Crystal & System & Method & Remark & Ionisation energy (from the bulk band edge, polarization's positive face) [eV] & Ionisation energy (from the bulk band edge, polarization's negative face) [eV] \\
\hline
vacuum-separated Hf$_{0.5}$Zr$_{0.5}$O$_2$ (001) slab containing 6 cation planes and constructed from the non-centrosymmetric orthorhombic structure (space group Pca2_1) & c as the polar axis, Hf and Zr alternating plane by plane, 26 Å² slab cell carrying 1 added F⁻ on its positive face and the same number of added H⁺ on its negative face & r²SCAN+rVV10 & the same calculation in HSE06 missed its lab check; sensitive to the arrangement of H; the k-mesh can miss a band edge & 6.74 & 6.75 \\